{"formula": "amorphous oxide of Ga and Zn in the atomic ratio 5:1", "case": "Ga atom (bonded to 4 O; to 5 O without the defect; 3.95 Å from the defect) at an O vacancy (charge 0; the missing O was bonded to 3 Ga and 1 Zn; nearest metals Ga at 1.4 Å, Ga at 1.8 Å, Zn at 2.6 Å, Ga at 2.8 Å and Ga at 3.5 Å)", "xc": "DFT (r2SCAN)", "remark": "such values missed their lab check; a learned potential made the glass; includes a lasting rearrangement of the glass", "quadrupole coupling C_Q of ⁷¹Ga [MHz]": 10.7, "field-gradient asymmetry η": 0.77}
{"formula": "amorphous phase of In-Ga-Zn-O with 1:4:1 cation stoichiometry", "case": "Ga atom (bonded to 4 O; 3.97 Å from the defect) at an O vacancy (charge +2; the missing O was bonded to 2 Ga and 1 Zn; nearest metals Zn at 2.0 Å, Ga at 2.4 Å, Ga at 3.0 Å, Zn at 3.5 Å and In at 3.6 Å)", "xc": "LAK on r2SCAN geometries", "remark": "such values missed their lab check; a learned potential made the glass", "quadrupole coupling C_Q of ⁷¹Ga [MHz]": 23.8}
{"formula": "amorphous phase of In-Ga-Zn-O with 2:3:1 cation stoichiometry", "case": "Ga atom (bonded to 4 O at 1.83 to 1.88 Å) (the lower in coupling of 2 such), defect-free, melt-quenched sample 5", "xc": "r2SCAN with semicore states", "remark": "such values missed their lab check; a learned potential made the glass", "quadrupole coupling C_Q of ⁷¹Ga [MHz]": -16.2}
{"formula": "amorphous In-Ga oxide (In:Ga = 2:1)", "case": "Ga atom (bonded to 4 O at 1.84 to 1.91 Å), defect-free, quenched sample 6", "xc": "LAK on r2SCAN geometries", "remark": "such values missed their lab check; a learned potential made the glass", "quadrupole coupling C_Q of ⁷¹Ga [MHz]": 22.5}